LDA run on Au1 Mg2 Zr1 (No. 139) (remark: doubtful: it includes the strain energy of another functional's geometry) finished: formation energy = -0.33 eV/atom